Calculated properties

Ni6In2BiSb (space group P-6m2), neutral In vacancy, 30-atom cell, from the pure elements by mBEEF (remark: doubtful: it includes the strain energy of another functional's geometry) -> energy of formation 2.88 eV
Mg2ZnNiO4 (space group Pm) by r2SCAN -> highest spin moment of any atom 1.649 μB
Sc2Ge2Te5(010) (space group Cm), 11.7 Å film by optPBE-vdW -> valence band maximum below the vacuum level 5.15 eV
ThCr2Si2-type TbIr2Si2(100), 8.1 Å film by r2SCAN -> magnetic moment per atom 1.23 μB per atom
Ba2La2NiTe2O12 (space group R-3), neutral La-on-Te antisite, 38-atom cell, from the pure elements by r²SCAN+rVV10 (remark: doubtful: it includes the strain energy of another functional's geometry) -> energy of formation 0.18 eV
MgZn7S5Se3 (space group P3m1), As-on-S substitution (site 5 of 5), 1 in 15 by r2SCAN -> ΔE_sub 2.90 eV
Mn9SiGe2 (space group P-3m1) by HSE06 (remark: doubtful: the cell isn't fully relaxed) -> enthalpy of formation 0.03 eV per atom
PdAu3 (space group Pmm2), neutral vacancy on the Au sublattice (site 1 of 3), 32-atom cell by LDA -> average DOS within approximately ±0.4 eV of the Fermi level 0.397 states/eV per atom